First-principles data

transition-state theory on r2SCAN+rVV10 predicts that MoO2Cl2 adsorbed on a full inhibitor layer of benzenethiol (bound by PhSH → C6H5* + S* + ½ H2; 2.0 per nm²), less one molecule per cell, on bare Mo(110) slab (1.54 nm² periodic slab model) (remark: not checked against measurements; with estimated vibrations) has an Arrhenius desorption activation energy of the intact molecule at 400 °C of 5.23 eV, a log10(A$_{des}$ / s⁻¹) for molecular desorption at 400 °C of 18.2, a base-10 logarithm of the rate constant for desorption of the intact molecule in s⁻¹ at 250 °C of -32.2, a base-10 logarithm of the rate constant for desorption of the intact molecule in s⁻¹ at 400 °C of -21.0 and a base-10 logarithm of the rate constant for desorption of the intact molecule in s⁻¹ at 550 °C of -13.8.
RPBE//rev-vdW-DF2 gives Ta(NH$_3$)Br$_3$/ε-TaN(10-11) (N-terminated surface) (remark: the same calculation in rev-vdW-DF2 missed its lab check; some starts fell apart, so it may be short-lived) an energy of formation from Ta(s), HBr(g), NH$_3$(g) and H$_2$(g) of -5.16 eV.
r2SCAN+rVV10 predicts that the reaction H(g) + H* → H2(g) (abstraction by a radical) at a surface N atom on H-covered AlN(000-1) (H on three top atoms in four, 1.00 nm² cell) has a d(H–H) at the TS (bond formed) of 0.87 Å, a TS bond length of the N–H bond that is cleaved of 1.37 Å and a lower-bound estimate of the transition structure's imaginary frequency of 965 1/cm.
RPBE//r2SCAN+rVV10 predicts that the reaction 1/2 Br2(g) → Br(surface) on initially bare Ag(100), after adsorbing 0.8 Br per nm² (1.33 nm² cell) (remark: r2SCAN+rVV10 missed its lab check) has a mean reaction energy between zero coverage and this coverage of -1.29 eV.
r2SCAN predicts that an O atom (bonded to 1 In, 1 Ga and 1 Zn; 3.21 Å from the defect) at interstitial H (charge +1; as a hydroxyl; nearest metals In at 2.6 Å, In at 2.6 Å, Ga at 2.8 Å, Zn at 3.4 Å and In at 3.5 Å) in InGaZnO$_4$ in a low-density amorphous state at 4.75 g/cm³ (remark: such values missed their lab check; a learned potential made the glass) has an oxygen-17 quadrupolar coupling C_Q of 4.90 MHz and an asymmetry parameter of the nuclear quadrupole interaction of 0.22.
PBEsol gives the Li-Ir-Al compound LiIrAl$_2$ [Fm-3m] (remark: not checked against measurements) a ρ₀λ figure of merit in the constant-mean-free-path approximation of 8.42 ×10⁻¹⁶ Ω m².
r2SCAN predicts that cleavage through a sheet of Ru on Cu sites in the (111) plane of Cu [Fm-3m] (4.52 Ru per nm² or 1 per 4 primitive cells of the plane, neutral cell, cut between atomic planes 2.06 Å apart) has a rigid decohesion energy at an opening of 0.25 Å of 0.316 J/m², a rigid decohesion energy at an opening of 0.45 Å of 0.786 J/m², a rigid decohesion energy at an opening of 0.65 Å of 1.264 J/m², a rigid decohesion energy at an opening of 0.9 Å of 1.790 J/m², a rigid decohesion energy at an opening of 1.4 Å of 2.532 J/m² and a rigid decohesion energy at an opening of 2.2 Å of 3.097 J/m².
HSE06 gives a vacancy of N in β-Si3N4 [P63/m] (on the N site with 3 Si neighbours at a mean 1.73 Å, net spin 0 μB at charge +1 and 1 μB at charge 0) (remark: such values missed their lab check) an E(q = +1, R$_{eq}$ of q = 0) − E(q = +1, R$_{eq}$ of q = +1) of 1.03 eV, a Huang–Rhys factor in charge state +1, starting from the geometry of charge state 0 of 25, an effective mode energy in charge state +1, one-dimensional +1/0 configuration coordinate of 35 meV, an E(q = 0, R$_{eq}$ of q = +1) − E(q = 0, R$_{eq}$ of q = 0) of 1.14 eV, a Huang–Rhys factor in charge state 0, starting from the geometry of charge state +1 of 24 and an effective mode energy in charge state 0, one-dimensional +1/0 configuration coordinate of 41 meV.
r2SCAN on r2SCAN+rVV10 geometries predicts that a free-standing (001) film of 6 cation layers cut from β (C2/m) Ga2O3 (indexed on a 12.2 × 3.0 × 5.8 Å cell, 2×1 cell, with 1 × (O replaced by 2 Cl) on each face per 37 Å² cell) (remark: not checked against measurements) has a surface formation energy (mean of both faces, relative to the crystal and free HCl and H2O at 0 K) of 0.78 J/m², an energy relative to the bulk β (C2/m) phase and free HCl and H2O at 0 K of 150.5 meV per cation, a substitution energy per O replaced with 2 Cl, relative to the clean slab, with HCl as reactant and H$_2$O as by-product (negative if exothermic) of -1.945 eV and an abs(E$_{vac}$(top face) − E$_{vac}$(bottom face)) of 0.00 eV.
r2SCAN+rVV10 on rev-vdW-DF2 geometries gives one W atom on free-standing monolayer 1H-TaS2 with one S vacancy in the upper face (remark: not checked against measurements; from below, a trap on the path costs more to leave; noisy, as this method makes the sheet falsely magnetic) a crossing barrier from the upper face to the lower face, with the landed adatom as initial state of 2.00 eV and a crossing barrier from the lower face to the upper face, with the landed adatom as initial state of 1.72 eV.
r2SCAN+rVV10//rev-vdW-DF2 predicts that the reaction Rh(EtCp)(CO)2* → Rh(EtCp)(CO)* + CO* on Rh(111) (remark: this method puts whole depositions too far uphill; the slab's lower magnetic state isn't used) has a surface reaction energy ΔE, each adsorbate in its own cell of -0.57 eV.
r2SCAN+rVV10 gives the etch step (*Si)SiF3 + HF(g) + H2O(g) → *SiH + H2O(g) + SiF4(g) (HF breaking the last Si-Si back bond, with H2O as the proton's relay; once the site has reacted with 2 HF) on Si(111) covered by 1 ML H (one per top Si atom) (in-plane supercell area: 1.15 nm2) (remark: not checked against measurements; the product probably lies well above its usual form) an energy of the separated products relative to the separated reactants of -0.93 eV.
HSE06 gives Er on W's site in 2H-WS2 [P63/mmc] a nearest-neighbour Er–S distance, charge state -1 of 2.55 Å, a Δr(Er) from the lattice site, q = -1 of 0.01 Å, a nearest-neighbour Er–S distance, charge state -2 of 2.55 Å, a Δr(Er) from the lattice site, q = -2 of 0.01 Å, a nearest-neighbour Er–S distance, charge state -3 of 2.55 Å and a Δr(Er) from the lattice site, q = -3 of 0.01 Å.
B2GP-PLYP-D3(BJ)//ωB97X-D3(BJ) predicts that the gas-phase dissociation HfEtCl → HfEt + Cl (remark: not checked against measurements; the spin-orbit correction may lower a closed shell slightly too much) has a 0 K bond dissociation energy of 5.30 eV.
r2SCAN predicts that an O atom (neighbours In at 2.12 Å (which has 5 O), In at 2.15 Å (6 O), In at 2.31 Å (5 O), In at 2.33 Å (5 O); 2.76 Å from the defect) at an O vacancy holding one H (charge +1; as H on metal; the missing O was bonded to 3 In and 1 Ga; nearest metals In at 2.0 Å, In at 2.2 Å, In at 2.3 Å, Ga at 2.9 Å and In at 3.7 Å) in a-InGaO (In:Ga = 3:1) (remark: not checked against measurements; a learned potential made the glass; without the cell's charged background, about 0.2 eV higher per unit of positive charge; with the core hole its sign may differ) has an O 1s BE shift (initial state only) vs. mean O BE of the defect-free film of 0.20 eV and an initial-state oxygen 1s core-electron binding energy minus that of the same atom without the defect of 0.59 eV.
PBEsol at r2SCAN's lattice gives the $\mathrm{H_{i}}$–$\mathrm{C_{O}}$ pair in sapphire (Al$_2$O$_3$) (charge +1, C1 symmetry, local vibrational mode: the highest of 3, mainly a stretch of C-H) a harmonic vibrational frequency of 3036 1/cm.
r2SCAN gives diffusion of the interstitial N along the Σ3 (111)[1-10] symmetric tilt grain boundary in CsCl-type IrAl (remark: not checked against measurements) an energy change on moving the defect from bulk IrAl to the boundary (negative if energetically favourable) of -2.53 eV.
HSE06 on r2SCAN+rVV10 geometries gives polar orthorhombic (Pca21) HfO$_2$ with Ni on 6.25% of the cation sites and compensating vacancies on 3.12% of the O sites (zero stress, one Hf$_{30}$Ni$_2$O$_{62}$ SQS supercell, coherent switching, oxygen moving across the cation planes, Pbcm pathway) a calculated bandgap (at the transition state) of 4.21 eV.
r2SCAN ΔSCF on r2SCAN+rVV10 geometries gives a Hf atom (bonded to 4 N, and to 2 O of the surface) of intact adsorbed Hf(NMe2)4 on hydroxylated (-111) face of monoclinic-phase HfO$_2$ bearing 2.3 terminal and 2.3 bridging OH groups per square nanometer (surface coverage 0.76 nm⁻²) (remark: not checked against measurements; at best metastable, as a reacted form is lower; less sure for a transition metal in a compound) a ΔBE(Hf 4f7/2) vs. Hf bound to 4 N in Hf(NMe2)4(g) of 0.75 eV, an initial-state part of the Hf 4f7/2 shift (relative to Hf bonded to 4 N in gaseous Hf(NMe2)4) of 1.78 eV and a final-state (screening) part of the Hf 4f7/2 shift (relative to Hf bonded to 4 N in gaseous Hf(NMe2)4) of -1.03 eV.
r2SCAN on PBEsol geometries predicts that a random distribution of aluminum vacancies in Al-Y compound Al$_2$Y [Fd-3m] (9% of Al sites, equivalent to 5.9 per 100 total lattice sites) has an electronic density of states at the Fermi energy, N(E$_F$) of 0.58 states/(eV atom).
ωB97M-V/SMD//B3LYP-D4 predicts that the third intermediate in the aqueous cleavage of the Si-Ge bond of SiH(OH)2-GeH3 (a cluster model of SiGe) by water (3 further explicit waters, in pure water, associative path; at this point: with the bond broken and a new group on the center) has an IAO charge on the central Si atom of 1.69 e and a charge of the departing Ge atom in the intrinsic atomic orbital basis of -0.34 e.
HSE06 on r2SCAN+rVV10 geometries gives B3-type AlN with La at 4.17% cation-site occupancy (σ = 0, single SQS configuration, Al$_{46}$La$_2$N$_{48}$) (remark: not checked against measurements) a relative energy with respect to the wurtzite phase of 57.8 meV per formula unit.
r2SCAN gives an O atom (bonded to 1 In and 3 Zn at 1.90 to 2.50 Å) in In-Ga-Zn oxide (amorphous, 2:1:3 metal atomic ratio) (defect-free, melt-quenched sample 1) (remark: such values missed their lab check; a learned potential made the glass) an oxygen-17 quadrupolar coupling C_Q of 3.00 MHz and an asymmetry parameter of the nuclear quadrupole interaction of 0.48.
HSE06 predicts that polar orthorhombic (Pca21) Hf$_{0.75}$Zr$_{0.25}$O$_2$ with Sr on 6.25% of the cation sites and compensating vacancies on 3.12% of the O sites (zero stress, single Hf$_{23}$Zr$_7$Sr$_2$O$_{62}$ SQS, single domain, axis 1 ∥ long axis, axis 3 ∥ P (fluorite reference)) (remark: not checked against measurements) has an elastic constant C$_{11}$ of 337 GPa, an elastic constant C$_{22}$ of 363 GPa, an elastic constant C$_{33}$ of 369 GPa, an elastic constant C$_{23}$ of 118 GPa, an elastic constant C$_{13}$ of 102 GPa and an elastic constant C$_{12}$ of 129 GPa.